With Boltzmann equation in r2SCAN+rVV10, we obtain for Al5Sb3Te3 in Pmm2 (temperature: 600) a κ_l,avg (600 K, phonon BTE, r2SCAN) of 3.58 W/m·K, a smallest principal value of the lattice thermal conductivity tensor at 600 K from the Boltzmann transport equation with r²SCAN of 2.41 W/m·K, a κ_L,max/κ_L,min at 600 K (r2SCAN, BTE) of 2.21, an average phonon linewidth-to-frequency ratio at 600 K from the Boltzmann transport equation with r2SCAN of 1.26 % and a r2SCAN BTE coherent share of κ_lat at 600 K of 3.11 %.